Computed values

Mn2Ga2Ge(11-1) slab in C2/m, #12 / r2SCAN meta-GGA / surface energy 0.99 J/m2
K3Ge(OH)S3·H2O(010) slab in P-1, #2 / r2SCAN+rVV10 / surface energy 0.33 J/m2
Hf4AlP(101) slab in I422, #97 / r2SCAN+rVV10 / surface energy 2.40 J/m2
Ge4Te3S in R3m, (21-31) surface / r2SCAN+rVV10 / surface energy 0.40 J/m2
Y4BSe3(010) slab in Cmmm, #65 / r2SCAN meta-GGA / surface energy 0.74 J/m2
BaZn2Sb2(012) slab in Pnma, #62 / r2SCAN+rVV10 / surface energy 0.68 J/m2
Hg2ZnS3 in Cc, (22-1) surface / r2SCAN+rVV10 / surface energy 0.52 J/m2
Mn5Ga(40-1) slab in C2/m, #12 / r2SCAN meta-GGA / surface energy 1.62 J/m2